Computed values

1. Cd1 Hg1 Se4 Zn2 in P-42m: Stillinger-Weber (force field) mean atomic volume 25.2 Å³/atom